atomic F adsorbed on α-cristobalite SiO2(101) with 4.9 F per nm² (coverage 0.61 per nm²) was studied in RPBE-D3//r²SCAN+rVV10 (remark: not checked against measurements; a bond of the surface opens), where its adsorption energy (negative if bound) equals -1.03 eV and its adsorption energy (against half a free F2 molecule) equals -0.05 eV.
Within vdW-DF2, W(CO)6 adsorbed on TiN(111), with a full layer of O in the places of the next N (coverage 1.08 per nm², intact) (remark: not checked against measurements; an idealized termination) is found to have an adsorption energy (negative if bound) of -0.42 eV.
A Zn atom (bonded to 3 O; 3.31 Å from the defect) at an O vacancy (charge +2; the missing O was bonded to 1 In and 1 Ga; nearest metals In at 2.4 Å, Ga at 2.5 Å, In at 3.0 Å, Ga at 3.3 Å and Zn at 3.3 Å) in amorphous InGaZnO4 of low density (4.75 g/cm³) was studied in LAK on r²SCAN geometries (remark: such values missed their lab check; a learned potential made the glass; includes a lasting rearrangement of the glass), where its quadrupole coupling C_Q of ⁶⁷Zn equals 48.9 MHz.
Within r²SCAN-D4//ωB97X-D3(BJ), the gas-phase dissociative ionization e⁻ + Fe(C4H6)(CO)2 → Fe(CO)2 + 1,3-C4H6⁺ + 2 e⁻ (ligand: butadiene) (remark: not checked against measurements; a ground state's spin is unsure) is found to have a thermochemical threshold energy at 0 K of 11.25 eV.
Within r²SCAN on HSE06 geometries, Au on Zn's site in wurtzite ZnO [P63mc] (charge 0, spin 1/2, about Cs symmetry, nucleus: O with 3 Zn at 1.94 to 2.02 Å and 1 Au at 2.04 Å, 2.04 Å from the atom with the most spin, mean of 2 alike) is found to have a quadrupole coupling eQVzz/h of ¹⁷O of -3.47 MHz and a net spin on the atom (in its Voronoi cell) of 0.089 electrons.
Within RPBE//r²SCAN+rVV10, the etch step *MoI2 + *I → MoI3(g) (the Mo is an adatom, and takes I from the terrace) on Mo(110) with 0.9 I per nm² on its terrace (1.12 nm² cell) (remark: not checked against measurements) is found to have an activation barrier of 0.33 eV and a reverse barrier (from the adsorbed products) of -0.03 eV.
Within rev-vdW-DF2, the reaction Ni(Me-amd)2* → Ni(CH3NC(CH3)NCH2)(Me-amd)* + H* on Ni-terminated δ-Ni2Si(100) (axes b < a < c) (Me-amd: N,N'-dimethylacetamidinate) (remark: this method puts whole depositions too far uphill) is found to have a reaction energy (each species adsorbed separately) of 0.15 eV.
Within r²SCAN+rVV10, an N atom (bonded to 3 C; one of 2 alike) of intact adsorbed 1,3-dimethylimidazol-2-ylidene on Ru(0001), with a full layer of H in fcc hollows (coverage 0.99 per nm²) (remark: at best metastable, as a reacted form is lower) is found to have a shortest bond length N-C of 1.38 Å, a longest bond length N-C of 1.45 Å and a height above the adsorbate-free surface's top heavy atom of 3.6 Å.
Within r²SCAN on r²SCAN+rVV10 geometries, a C atom (bonded to 3 H and N; C-N 1.45 Å; one of 7 alike) of intact adsorbed Hf(NMe2)4 on bare monoclinic HfO2(-111) (coverage 0.76 per nm²) is found to have a Bader charge of C (ground state) of 0.38 e, a Bader charge of C (with the core hole, counting its charge) of -0.74 e, an adsorbate's gain of Bader electrons with the core hole (which overstates the charge transfer) of 0.16 and a range of the initial-state C 1s shifts over the like atoms (highest less lowest) of 0.23 eV.
the gas-phase dissociative electron attachment e⁻ + Ti(SiCl3)Cl3 → Ti(SiCl3)Cl2⁻ + Cl was studied in r²SCAN-D4//ωB97X-D3(BJ) (remark: not checked against measurements), where its thermochemical threshold energy at 0 K equals 1.75 eV.
ligand substitution in aqueous medium ([Sb(OH)₃] + C₆H₈O₇ ⇄ [Sb(C₆H₆O₇)(OH)] + 2 H₂O) (ligand, in any protonation state: citrate) was studied in r²SCAN-D4/SMD//B3LYP-D4 with no outer waters (remark: not checked against measurements, and ωB97M-V/SMD's mean absolute error on binding constants is 8.1 log units), where its log10 of the equilibrium constant at 25 °C equals 3.9.
Within ωB97M-V/C-PCM//B3LYP-D4, the aqueous reaction CH3COOH + Ga(OH)2(OGa(OH)2(H2O))(H2O) → Ga(OH)2(OC(O)(CH3))(H2O) + Ga(OH)3(H2O) (undissociated molecules at 1 mol/L in pure water, no explicit solvent) (remark: checked against only a few measurements) is found to have a Gibbs energy of reaction at 25 °C of 27.3 kJ/mol.
B(SiH₃)₃ → B(SiH₃)₂ + SiH₃ (gas phase) was studied in ωB97M-V//ωB97X-D3(BJ) (remark: not checked against measurements), where its bond dissociation energy at 0 K equals 3.51 eV.
Within r²SCAN with HSE06 band edges, Mg at an interstitial site in A-type lanthanum(III) oxide (in the growth that favours it most, with chemical potentials relative to the elements of -0.07 eV for Mg) (remark: a lower state may be missing; not checked against measurements) is found to have a formation energy with Fermi level at valence band top (charge +2) of -4.85 eV and a formation energy with Fermi level in mid gap of 0.44 eV.
Within ωB97M-V//ωB97X-D3(BJ), gaseous InHMe (name: hydrido(methyl)indium) is found to have a change in the cation's energy on relaxing from the neutral's geometry of -1.04 eV and a change in the anion's energy on relaxing from the neutral's geometry of -0.40 eV.
rutile TiO2 with 4 interstitial H and 1 Ti vacancy in 16 formula units (lowest arrangement found, stress-free, space group Cm, the ideal rutile cell's axes a ≤ b) was studied in DFT (PBEsol) (remark: the same calculation in r2SCAN+rVV10 missed its lab check; functionals disagree on whether it's polar; the cell is polar, so this may be a frozen ferroelectric's response; undoped rutile TiO2 comes out much too soft), where its soft-mode frequency along a equals 61 cm-1, its soft-mode frequency along b equals 61 cm-1, its soft-mode frequency along c equals 34 cm-1, its soft-mode share of the ionic permittivity along a equals 0.11, its soft-mode share of the ionic permittivity along b equals 0.11 and its soft-mode share of the ionic permittivity along c equals 0.82.
Within optB88-vdW//rev-vdW-DF2, the surface reaction C₂H₅* + O* ⟶ C₂H₄* + OH* on the Rh(111) slab (remark: not checked against measurements) is found to have a reaction energy (each species adsorbed separately) of -0.02 eV.
A complex of a C atom occupying an Al lattice site and a Cl atom occupying an O lattice site in alpha-aluminium oxide (charge +2, C1 symmetry, local vibrational mode: the 3rd highest of 3, mostly of atoms other than the defect's C) was studied in HSE06 at r²SCAN's lattice (remark: its lab check passed, but had no case like this), where its harmonic wavenumber equals 1103 cm-1.
Within HSE06 on r²SCAN geometries, a Ga atom (bonded to 4 O at 1.81 to 1.87 Å) (the higher in coupling of 2 such) in amorphous indium gallium zinc oxide with an atomic ratio of In:Ga:Zn = 1:1:4 (defect-free, quenched sample 3) (remark: such values missed their lab check; a learned potential made the glass) is found to have a quadrupole coupling C_Q of ⁷¹Ga of -10.3 MHz.
Within DD-PBE0 on HSE06 geometries, a vacancy of Si next to interstitial O in beta-Si3N4 [P63/m] (charge -3, spin 1/2, about Cs symmetry, nucleus: Si with 4 N at 1.72 to 1.75 Å, 2.47 Å from the atom with the most spin, mean of 2 alike) is found to have a net spin on the atom (in its Voronoi cell) of 0.015 electrons.
Within r²SCAN+rVV10, O-vacancy defect near the interface between Si₄O₅N₂ and Si(001) (0.8 Å into the amorphous Si4O5N2 from interface 1, total charge 0, reaction: among the atoms of Si-Si + H2, a step that breaks H-H and forms Si-H and Si-H) (remark: one path at one site in one model; not checked against measurements) is found to have an energy of the initial state relative to the neutral site alone and H2 in the gas of 0.29 eV and an energy of the final state relative to the neutral site alone and H2 in the gas of -1.70 eV.
wurtzite-structure Al₀.₇₅Sc₀.₂₅N with 2.08% of its cation sites occupied by Lu (stress-free, one quasi-random Al35Sc12LuN48 cell) was studied in DFT-LDA, where its static permittivity perpendicular to c (at fixed strain) equals 9.50 and its static permittivity along c (at fixed strain) equals 12.74.
(cyclopentadienyl)tris(dimethylamido)hafnium adsorbed on a full inhibitor layer of hexafluoroacetylacetone (enol) (bound by Hhfac → C5HO2F6* + ½ H2; 2.0 per nm²), less one molecule per cell, on clean W(110) (1.48 nm² cell, gas at 10 Pa) was studied in transition-state theory on rev-vdW-DF2//r²SCAN+rVV10 (remark: not checked against measurements; with estimated vibrations), where its log10 of the equilibrium fractional coverage by the intact molecule, ignoring reactions (250 °C) equals 0.0.
Within r²SCAN ΔSCF on HSE06 geometries, a Si atom (bonded to 4 O at 1.62 to 1.63 Å; 5.2 Å into the amorphous SiO2 from the interface) in a stack of a-HfO₂ on a-SiO₂ (remark: atoms' shifts narrowly missed their lab check; one small model of the interface; the frozen core made Si's shifts 12% too large in test molecules) is found to have a core-level Si 2p binding-energy shift (relative to the mean line inside the amorphous SiO2) of 0.18 eV.
P at an interstitial site in bromellite (beryllium monoxide) (in the growth that favours it most, with chemical potentials relative to the elements of 0 eV for P) was studied in r²SCAN with HSE06 band edges (remark: a lower state may be missing; an unsure finite-size correction; not checked against measurements), where its formation energy with Fermi level at valence band top (charge +4) equals -2.79 eV and its formation energy with Fermi level at valence band top (charge +2) equals 3.42 eV.
the gas-phase ligand exchange TiBr4 + Al(N(CH3)2)3 → Ti(N(CH3)2)Br3 + Al(N(CH3)2)2Br was studied in r²SCAN-D4//ωB97X-D3(BJ) (remark: not checked against measurements), where its reaction enthalpy at 298 K equals -49.1 kJ/mol.
isolated Hf atom on a suspended pristine 1H-WS₂ monolayer was studied in r²SCAN+rVV10 (remark: not checked against measurements; a trap on the path costs more to leave; assumes that the spin changes freely), where its barrier to pass through the sheet from where it lands equals 3.27 eV.
cubic zinc-blende Al₀.₇₅Sc₀.₂₅N with 8.33% of the cations substituted by Gd (stress-free, one quasi-random Al32Sc12Gd4N48 cell) was studied in r²SCAN+rVV10 (remark: not checked against measurements), where its lattice constant a equals 4.565 Å.
N at an interstitial site in 4H-carborundum [P6₃mc, no. 186] (4H polytype, neutral, 1 unpaired electron, averaged over directions) was studied in r²SCAN + T-matrix and Boltzmann transport (remark: this method missed its lab check; leaves out scattering by the defect's spin or reorientation), where its threshold defect concentration (lowering the lattice thermal conductivity at 300 K by 10%) equals 7.3e+18 cm⁻³ and its threshold defect concentration (lowering the lattice thermal conductivity at 300 K by 50%) equals 1.4e+20 cm⁻³.
Slip by 1/2[11̄0] on the (111) plane in cubic indium monoarsenide (InAs) [F4̄3m, no. 216] (in the shuffle set, under 3% compressive strain along the plane's normal, counting the work against that constant stress) was studied in r2SCAN meta-GGA (remark: not checked against measurements), where its unstable stacking fault energy (relaxed only along the normal) equals 861 mJ/m², its fraction of the slip at the energy's maximum (relaxed only along the normal) equals 0.5 and its greatest restoring stress (relaxed only along the normal) equals 6.78 GPa.
the elementary step SiCl₃N(CH₃)₂* + * → N(CH₃)₂* + SiCl₃* on Si-terminated NiSi₂(111) was studied in harmonic transition-state theory on RPBE//rev-vdW-DF2 (remark: only an estimate, as no saddle converged; further bonds break past the saddle), where its log10 of the backward rate constant in s⁻¹ (300 °C, per site at unit coverages) equals -5.5 and its log10 of the reaction probability per collision from the gas (300 °C) equals -21.0.
Within DFT (PBEsol), rutile TiO₂ ((111) film strained 50% of the way to the lattice of WO2, space group C2/c) (remark: not checked against measurements) is found to have a calculated band gap of 1.97 eV.